Calculated properties

- Cd5Sr in No. 191: DFT-r2SCAN heat of formation -0.21 eV per atom
- Mg2SrH6 in No. 123: DFT-PBEsol heat of formation -0.36 eV per atom
- KLi5F6 in C2/m: PET-MAD-S 1.6 (machine-learned potential) heat of formation -3.04 eV per atom
- GaCa3AsO3 in No. 194: MACE-MPA-0 (machine-learned potential) heat of formation -2.02 eV per atom
- GaGeSb in No. 164: r²SCAN+SOC heat of formation -0.07 eV per atom
- AlCuO2 in No. 122: BLYP heat of formation -2.14 eV per atom
- BiAu4Sr4Sb3 in No. 215: DFT (LDA) heat of formation -0.79 eV per atom
- LiTaN2 in I-42d: DFT-r2SCAN heat of formation -1.16 eV per atom
- SrCa2Si in P4/mmm: DFT-PBEsol heat of formation -0.17 eV per atom
- Al3CuNiZnY3 in No. 174: PET-OMat-S (machine-learned potential) heat of formation -0.53 eV per atom
- Sn2SrBaTe4 in No. 10: WC heat of formation -1.04 eV per atom
- BiAgF4 in No. 141: vdW-DF heat of formation -2.19 eV per atom
- Zn2Si2P2SbAs in C2: DFT-r2SCAN heat of formation -0.23 eV per atom
- ZrNa2Cl6 in No. 148: rVV10 heat of formation -2.04 eV per atom [experiment: ZrNa2Cl6 (P-3m1): formation enthalpy -1835 kJ/mol (298 K)]
- ZrTaFeAl3 in R3m: DFT-HSE06 heat of formation -0.40 eV per atom
- Bi3GaP4 in Pm: DFT-PBEsol heat of formation 0.16 eV per atom
- Zn2ScGe in No. 123: DFT (LDA) heat of formation -0.48 eV per atom
- half-Heusler SnAuMg: RPA@r²SCAN heat of formation -0.43 eV per atom
- V2ZrN in No. 129: DFT (LDA) (remark: doubtful: it includes the strain energy of another functional's geometry) heat of formation -1.05 eV per atom
- SrAl2Ga2S7 in P-1: SevenNet-l3i5 (machine-learned potential) heat of formation -1.10 eV per atom
- AgCu5Pt2 in No. 139: DFT-PBEsol heat of formation -0.06 eV per atom
- ordered WSi0.25Ge1.75 in No. 44: DFT-r2SCAN heat of formation 0.08 eV per atom
- Sr2FeTaO6 in Fm-3m: DFT-PBEsol (remark: not the ground state) heat of formation -2.66 eV per atom
- Al3TiRh4 in P4/mmm: PET-OMat-S (machine-learned potential) heat of formation -1.03 eV per atom